Simulation summary

At the DFT (LDA) level, tetragonal TiCo2Al (No. 123) (-1.6% uniaxial strain along [001]) shows a lowest zone-centre optic mode frequency (negative when imaginary) of 203.2 cm^-1.

At the DFT-PBEsol level, AlBN2 (P-4m2) (-3.6% biaxial strain in the (001) plane) shows a lowest zone-centre optic mode frequency (negative when imaginary) of 412.6 cm^-1, an orientationally averaged electronic relative permittivity ε_r,∞ of 4.886, a n_avg (long-wavelength limit, mean over directions) of 2.211 and a birefringence (n_e − n_o) of 0.057.

At the MACE-MPA-0 (machine-learned potential) level, trigonal Ga2AlP2As (No. 156) shows a lowest zone-centre optic mode frequency (negative when imaginary) of 72.99 cm^-1.

At the PET-OMat-S (machine-learned potential) level, monoclinic IrNi2GeSi2 (No. 6) shows a lowest zone-centre optic mode frequency (negative when imaginary) of 81.46 cm^-1.

According to PET-OMAD-S (machine-learned potential), monoclinic MgAl4HfN6 (No. 8) has a lowest zone-centre optic mode frequency (negative when imaginary) of 174.7 cm^-1.

According to AM05, orthorhombic W2MoSi6 (No. 21) has a lowest zone-centre optic mode frequency (negative when imaginary) of 157.4 cm^-1.

According to PET-OMat-S (machine-learned potential), rhombohedral V2MnCoAs2 (No. 160) (-4.5% biaxial strain in the (11-20) plane, other dimensions held) has a lowest zone-centre optic mode frequency (negative when imaginary) of 137.5 cm^-1.

According to DFT-PBEsol, L12 Pd3Sn has a lowest zone-centre optic mode frequency (negative when imaginary) of 112.8 cm^-1.

At the PET-OMAD-S+D3(BJ) (machine-learned potential) level, monoclinic CaMgCl4 (No. 12) (-1% uniaxial strain along [010]) shows a lowest zone-centre optic mode frequency (negative when imaginary) of 75.05 cm^-1.

According to PET-OMat-S (machine-learned potential), cubic WO3 has a lowest zone-centre optic mode frequency (negative when imaginary) of 88.69 cm^-1.

At the DFT-PBEsol level, trigonal ScAlN2 (No. 156) shows a lowest zone-centre optic mode frequency (negative when imaginary) of 207.4 cm^-1.

According to PET-OMat-S (machine-learned potential), LuCuNI (P3m1) has a lowest zone-centre optic mode frequency (negative when imaginary) of 37.93 cm^-1.

At the PET-OMat-S (machine-learned potential) level, tetragonal WSi2 (No. 139) (-2.25% biaxial strain in the (100) plane, other dimensions held) shows a lowest zone-centre optic mode frequency (negative when imaginary) of 274.0 cm^-1.

According to SevenNet-0 (machine-learned potential), Ga7P5As2 (R3m) has a lowest zone-centre optic mode frequency (negative when imaginary) of 32.98 cm^-1.

At the PET-OMat-S (machine-learned potential) level, HfRuCoNi (F-43m) shows a lowest zone-centre optic mode frequency (negative when imaginary) of 145.5 cm^-1.

At the DFT-PBE level, tetragonal ZrTiPd2Sn2 (No. 115) (at 4 GPa) shows a lowest zone-centre optic mode frequency (negative when imaginary) of 97.15 cm^-1.

According to SevenNet-l3i5+D3(BJ) (machine-learned potential), trigonal GaAlP2 (No. 156) (at 1.5 GPa) has a lowest zone-centre optic mode frequency (negative when imaginary) of 94.13 cm^-1.

At the PET-OMat-S+D3(BJ) (machine-learned potential) level, monoclinic InGa5Al2As8 (No. 8) shows a lowest zone-centre optic mode frequency (negative when imaginary) of 35.78 cm^-1.

According to PET-OMAD-S (machine-learned potential), Sr2Hg4CdTl (R-3m) has a lowest zone-centre optic mode frequency (negative when imaginary) of 27.61 cm^-1.

At the PET-MAD-S 1.6 (machine-learned potential) level, ZrSiC2 (Cm) shows a lowest zone-centre optic mode frequency (negative when imaginary) of 72.50 cm^-1.

At the CHGNet 0.3.0 (machine-learned potential) level, a 2D form of ZnSnCl6 shows a lowest zone-centre optic mode frequency (negative when imaginary) of 66.93 cm^-1.

According to PET-OMAD-S (machine-learned potential), rhombohedral Cu2O (No. 166) (+2.4% uniaxial strain along [1-100]) has a lowest zone-centre optic mode frequency (negative when imaginary) of 90.13 cm^-1.

At the PW91 level, rutile (TiO2) shows a lowest zone-centre optic mode frequency (negative when imaginary) of -80.63 cm^-1.

According to PET-MAD-S 1.6 (machine-learned potential), CsTlAs2F12 (P-1) has a lowest zone-centre optic mode frequency (negative when imaginary) of 33.38 cm^-1.

At the GFN1-xTB (tight binding) level, 1T-NbSe2 (-0.5% biaxial strain in the (0001) plane) shows a lowest zone-centre optic mode frequency (negative when imaginary) of 104.9 cm^-1.

According to PBE+D3(BJ), cubic Cd4Te3Se (No. 215) (-3% biaxial strain in the (111) plane) has a lowest zone-centre optic mode frequency (negative when imaginary) of 18.47 cm^-1.

At the DFT-PBEsol level, hexagonal HgS (No. 186) shows a lowest zone-centre optic mode frequency (negative when imaginary) of 22.44 cm^-1.

According to DFT-PBE, orthorhombic Pb2SnTiO6 (No. 25) has a lowest zone-centre optic mode frequency (negative when imaginary) of 46.83 cm^-1 and an orientationally averaged electronic relative permittivity ε_r,∞ of 5.744.

At the DFT-PBE level, hcp Ag (No. 194) (-2.4% biaxial strain in the (0001) plane) shows a lowest zone-centre optic mode frequency (negative when imaginary) of 58.95 cm^-1.

According to RPBE, a sheet of P (+1.6% uniaxial strain along a shortest lattice vector) has a lowest zone-centre optic mode frequency (negative when imaginary) of 147.3 cm^-1.

According to MACE-MPA-0 (machine-learned potential), CdMnBi2 (P4/nmm) has a lowest zone-centre optic mode frequency (negative when imaginary) of -38.44 cm^-1.

According to PET-MAD-S 1.6 (machine-learned potential), hexagonal K2AgAs (No. 194) has a lowest zone-centre optic mode frequency (negative when imaginary) of 35.58 cm^-1.